First-principles data

formula  space group  case  theory  remark  electron effective mass m* [mₑ]
SnGe3SeTe3  Cm  +2% (001) biaxial strain  AM05  -  0.19
GeSe  -  two-dimensional structure, biaxial strain ε_∥ = +1.5%  r²SCAN+rVV10  -  0.20
cubic TiPbO3  -  -  r2SCAN  doubtful  0.72
WSiO4  I-4m2  -  PBE  doubtful  1.74
ordered Ga0.5Al0.5N  P3m1  +1% (0001) biaxial strain  PBE  -  0.22
ordered Cd0.25Zn0.75S  P3m1  +1% (0001) biaxial strain  PW91  -  0.16
Rh2CaO4  Fd-3m  [001], [110] shear strain component = +1.5%  PBE  doubtful  1.02
SiC3  Imm2  -  GLLB-SC  -  0.56
TiCdO3  Imma  with the lattice vectors of ZnTiO3  PBEsol+U  -  0.79
SnSiN2O  Cc  -  mBJ  -  0.48
GeSi2O6  C2  +2.4% biaxial (001) strain at constant perpendicular cell length  PBEsol  -  0.54
In2GeSiO7  Cm  -1.5% (001) biaxial strain  PBEsol  -  0.30
cubic perovskite SnCaO3  -  -  PBE  -  0.20
Ge3Si5  Amm2  -1% biaxial strain in the (100) plane  PBEsol  doubtful: the gap is so narrow that the bands may be inverted  0.33
ZrAl2CaO6  R32  4.5 GPa  PBEsol  -  1.95
ordered WS0.5Se1.5  -  two-dimensional structure, uniaxial strain of +2% in the sheet plane, transverse to the shortest primitive vector  SCAN  -  0.29
TiSiO4  Cc  -  r2SCAN  doubtful  3.84
2H-CuInO2  P6_3/mmc  3 GPa  PBE+SOC  -  0.49
ZnCdSi2O6  R3  -  PBE  -  0.32
Ag3CsO2  P-3m1  -  GLLB-SC  -  1.32
SnHfO4  R-3m  -  LDA+U  -  0.36
LuYSi2O7  C2/m  -  r2SCAN  -  0.51
Hf2ZrO6  C222  -  PBEsol  -  0.63
Pb2ZrTiO6  I4mm  -2.4% biaxial strain in the (001) plane, other dimensions held  PBEsol  doubtful  0.77
ordered Sn0.5Ge0.5Se2  I-4  +1.5% biaxial (001) strain at constant perpendicular cell length  PBE  -  0.30
B5AlN6  P31m  -  r2SCAN  -  0.44
ZrSiC2  P3m1  -  revTPSS  -  0.53
Al2LuLaO6  Pm  -  PBE  -  0.53
SnCs4S4  P-43m  -  PBE  -  0.50
AcCl3  P6_3/m  -  r2SCAN  -  0.89
Sn2GeSiO8  C2/m  -  LDA  -  0.25
InGa2PAs2  Imm2  -3% biaxial strain in the (001) plane, other dimensions held  PBEsol  -  0.05